DFT results

- TlBa6Sr6(O2)13 (P-1, triclinic), (100) surface plane: r²SCAN (remark: may be polar) surface energy 0.5 J/m²
- TaSi2AsP3 (Pnma, orthorhombic), (100) surface plane: r²SCAN surface energy 0.0 J/m²
- Al5Mo7N14 (C222_1, orthorhombic), (110) surface plane: r²SCAN surface energy 2.7 J/m²
- OsGe (P2_13, cubic), (100) surface plane: r²SCAN surface energy 1.8 J/m²
- TiRe (Pm-3m), (411) surface: r²SCAN surface energy 3.0 J/m²
- Ba4InN2 (C2/m, monoclinic), (10-1) surface plane: r2SCAN+rVV10 (remark: perhaps lowered by a distortion) surface energy 0.3 J/m²
- PbBiMn2AlO8 (C2/m, monoclinic), (100) surface plane: r2SCAN+U+rVV10 surface energy 0.3 J/m²
- Zr2GaN (P63/mmc), (10-11) surface: r²SCAN surface energy 1.7 J/m²
- Ca2Pd3Ag14 (R-3m), (02-21) surface: r²SCAN surface energy 1.0 J/m²
- Sc2InB3 (P-3m1, trigonal), (0001) surface plane: r²SCAN surface energy 0.4 J/m²
- ordered In0.5Ga0.5N (P-4m2, tetragonal), (201) surface plane: r²SCAN (remark: may be polar) surface energy 1.8 J/m²
- ReFeP (Pnma, orthorhombic), (210) surface plane, non-spin-polarized: r²SCAN surface energy 2.4 J/m²
- perovskite SrVO3, (100) surface plane: r²SCAN surface energy 1.2 J/m²
- Cr2VBO6 (P-1, triclinic), (101) surface plane: r²SCAN surface energy 1.9 J/m²
- Mg6TiO8 (C2, monoclinic), (10-1) surface plane: r²SCAN surface energy 1.0 J/m²
- Ni4B3 (Pnma, orthorhombic), (311) surface plane, non-spin-polarized: PBEsol surface energy 2.6 J/m²
- LuGaF6 (R-3, rhombohedral), (10-14) surface plane: r²SCAN surface energy 0.9 J/m²
- ScNbFeAl3 (R3m), (02-21) surface: r²SCAN surface energy 1.9 J/m²
- Cu3Ta2O8 (P-1, triclinic), (010) surface plane: PBEsol surface energy 0.6 J/m²
- La32CTe23 (I-4, tetragonal), (121) surface plane: r2SCAN+rVV10 surface energy 0.9 J/m²
- GeS2 (P3_221, trigonal), (0001) surface plane: r2SCAN+rVV10 surface energy 0.3 J/m²
- Cd2Zn4(NH2)3F9 (P21), (010) surface: r²SCAN surface energy 0.4 J/m²
- RbCeSnSe4 (P4/nbm, tetragonal), (101) surface plane: r²SCAN surface energy 0.1 J/m²
- Cu2ZnGeO4 (I-42d, tetragonal), (112) surface plane: r²SCAN (remark: may be polar) surface energy 0.8 J/m²
- Zr3SiO8 (I-42m), (112) surface: r²SCAN surface energy 1.5 J/m²
- GdSc22CrTe12S24 (Pmm2, orthorhombic), (101) surface plane: r2SCAN+rVV10 surface energy 0.6 J/m²
- SrPtAl4 (Pmma, orthorhombic), (211) surface plane: r²SCAN surface energy 1.0 J/m²
- Y3Sc7O14 (P1, triclinic), (11-3) surface plane: r²SCAN surface energy 1.4 J/m²
- GaSi3C3N (Amm2, orthorhombic), (124) surface plane: r²SCAN surface energy 2.8 J/m²
- CuNbO3 (C2/m, monoclinic), (201) surface plane: r2SCAN+U+rVV10 surface energy 1.0 J/m²
- As2O5 (P41212), (201) surface: r2SCAN+rVV10 surface energy 1.0 J/m²
- GdBeGe (P63/mmc), (20-23) surface: r²SCAN surface energy 1.5 J/m²